When the gas-phase oxidative addition MoHCp(CO)2 + SiH4 → MoH2(SiH3)Cp(CO)2 is calculated with ωB97X-D3(BJ) (remark: the bond is only partly broken in the product), the d(Si–H) of the broken bond in the product is 1.92 Å, the MBO(Si···H) for the cleaved bond in the product is 0.25, the Mo-Si distance in the product (new bond) is 2.53 Å, the Mayer bond order between the newly bonded Mo and Si atoms in the product is 0.74, the Mo-H distance in the product (new bond) is 1.71 Å and the Mayer bond order between the newly bonded Mo and H atoms in the product is 0.60.

We ran HSE06 on r2SCAN geometries on a Zn atom (neighbours O at 1.90, 2.00 and 2.00 Å; nearest metal Zn at 2.84 Å; 1.88 Å from the defect) at an O vacancy (charge +1; the missing O was bonded to 1 Ga and 3 Zn; nearest metals Zn at 1.7 Å, Zn at 1.9 Å, Zn at 2.2 Å, Zn at 2.9 Å and Ga at 2.9 Å) in amorphous phase of In-Ga-Zn-O with 1:3:6 cation stoichiometry (remark: not checked against measurements; a learned potential made the glass; the isotropic part lacks core polarization; this form is never the stable one in HSE06) and found that its contact hyperfine coupling to the Zn-67 nucleus is 109 MHz, its ⁶⁷Zn hyperfine principal value (smallest in magnitude) is 102 MHz, its principal value of A(⁶⁷Zn) with the second-largest magnitude is 104 MHz and its zinc-67 principal hyperfine parameter A of largest magnitude is 121 MHz.

We ran r2SCAN+rVV10 on the reaction [C5H7O2]* + Ru(EtCp)2 → EtCp* + [C5H7O2]Ru(EtCp)* (Ru(EtCp)2 = bis(ethylcyclopentadienyl)ruthenium) at a full inhibitor layer of acetylacetone (enol) (bound by Hacac → C5H7O2* + ½ H2; 3.4 per nm²), less one molecule per cell, on bare TiN(100) (1.78 nm² cell) (remark: not checked against measurements; a structure isn't fully relaxed; from a constrained structure, not a true saddle; its electronic state is in doubt) and found that its Ea from the adsorbed state is 4.70 eV.

We ran r2SCAN+rVV10//rev-vdW-DF2 on the reaction Ru(CH2CHCHCH2)(PhEt)* → Ru(PhEt)* + CH2CHCHCH2* on Ru(0001) precovered with 7.5 H per nm² (1.59 nm² cell, PhEt: ethylbenzene) (remark: the same calculation in rev-vdW-DF2 missed its lab check on clean surfaces' barriers; the barrier may be far too high, as the path may not begin at the reactant's lowest pose; DFT didn't follow the whole path) and found that its Ea from the adsorbed reactant is 1.02 eV, its transition-state level on the energy profile, with the gas-phase reactant as zero is -2.59 eV and its ΔΔE_TS (covered − clean, each vs. gas phase) is 0.86 eV.